crystal, symmetry, method, formation energy [eV/atom]
Cs3(NO2)2(N3), Imm2, HSE06, -0.62
ordered BaZr0.5Ti0.5O3, "Fm-3m, No. 225", r2SCAN, -3.50